| Compound | Space group | Case | Theory | Remark | Result |
|---|---|---|---|---|---|
| LaCO₃F | P6̄2m, #189 | - | HSE06 hybrid DFT | - | calculated band gap 6.85 eV |
| wolframite-type ScNbO4 | P2/c | (010) surface, 17.0 Å film | r2SCAN meta-GGA | - | electron affinity 3.25 eV |
| MgBi₄O₈ | P1, #1 | As_Bi (site 3 of 4), 1 out of 8 | r2SCAN meta-GGA | - | mean distance from the doped site to its 6 nearest neighbours 2.211 Å; change in volume per atom 3.066 % |
| ordered AlAs₀.₅Sb₀.₅(112̄0) surface | P3m1, #156 | film 6.3 angstroms in thickness | HSE06 hybrid DFT | - | surface energy 0.62 J/m² |
| CsNaTlBi | R3m, #160 | V_Na[0], 32-atom cell, chemical potentials of the pure elements | DFT (PBEsol) | - | formation energy 1.04 eV |
| ScGaO3 | C2/c | - | HSE06 hybrid DFT | - | lattice constant a 9.750 Å; lattice constant b 9.098 Å; lattice constant c 5.386 Å |
| Ti₆PdIn | Pm3̄, #200 | - | rVV10 | - | density of states within about 0.4 eV of the Fermi level 1.381 states/eV per atom |
| La₆BiAs₃Te₂ | P1̄, #2 | K_La (next to 3 As, 2 Bi and 1 Te), 1 out of 18 | r2SCAN+SOC | - | density of states within about 0.4 eV of the Fermi level 0.312 states/eV per atom |
| Bi₂InSe₄I | C2/m, #12 | In_Bi[0], 24-atom cell, chemical potentials of the pure elements | DFT (PBEsol) | - | formation energy 0.34 eV |
| TaOI₂ | C2/m, #12 | - | DFT-LDA | doubtful | electron effective mass 0.89 electron masses |
| Ca₄Bi₆O₁₃ | Pm, #6 | Na_Ca, 1 out of 8 | MACE-MPA-0 (machine-learned potential) | - | substitution energy 3.50 eV |
| Co₄NiCu₂ | C2/m, #12 | - | DFT (PBEsol) | - | magnetic moment 1.00 μB per atom |
| Y6Ge2Se3S | P-1 | neutral Y vacancy (next to 2 Ge, 1 S and 3 Se), 36-atom cell | vdW-DF-C09 | - | density of states within about 0.4 eV of the Fermi level 0.270 states/eV per atom |
| LaFeIrSi₂ | I4̄m2, #119 | - | r2SCAN meta-GGA | - | lattice constant a 4.099 Å; lattice constant c 10.14 Å; density 8.636 g/cm³; mean distance to the nearest neighbour 2.521 Å; shortest distance between two atoms 2.347 Å |
| CaZr5N6 | C2/m | (010) surface, 4.9 Å film | DFT (PBEsol) | - | work function 3.12 eV |
| Ti₄MnCo₅(110) surface | P4/mmm, #123 | film 8.3 angstroms in thickness | DFT (PBEsol) | - | surface energy 2.13 J/m² |